r2SCAN meta-GGA run on AgBaGdTe3 [Cmcm] finished: theoretical E_gap = 1.16 eV
r2SCAN+U run on Cs2CrO3 [Cmce] finished: theoretical E_gap = 1.63 eV
HSE06 hybrid DFT run on Tl2HfCl6 [Fm-3m] finished: theoretical E_gap = 5.16 eV
r2SCAN meta-GGA run on MgBeO2 [P-4m2] finished: formation energy per atom = -2.75 eV per atom
r2SCAN+U run on SrMn5O6 [C2] finished: formation energy per atom = -2.10 eV per atom
r2SCAN+U run on VO2Cl [Ima2] finished: atomic volume = 15.5 A^3/atom
r2SCAN meta-GGA run on (H3O)CoCl3 [P63] finished: formation energy per atom = -0.94 eV per atom
r2SCAN meta-GGA run on CeGdNiCu [Amm2] finished: largest local moment = 7.20 Bohr magnetons, magnetisation μ_0M = 1.18 T, spin polarization ratio at the Fermi energy (absolute value) = 28 %, energy of the lowest non-ferromagnetic order relative to the ferromagnetic state = 10 meV per magnetic atom